Simulation summary

| crystal | method | remark | highest zone-center phonon [cm-1] |
|---|---|---|---|
| Pt2Mo-type MoNi2 | PET-MAD-S 1.6 (machine-learned potential) | without LO-TO splitting | 266 |